First-principles data

r2SCAN+rVV10 run on AlN(10-10) (bare), band of the antisymmetric C-H stretch of CH3 bonded to N (the highest in wavenumber of 3 such; one mode per cell) at the reacting site after the step Hf(NMe2)4 → Hf(NMe2)3* + NMe2*, 0.9 nm² cell (remark: the product may have lower forms) finished: d_avg of the bonds involved in the stretching mode = 1.092 Å, Cartesian IFC between the bonded atoms in the bond direction = 30.0 eV/Å²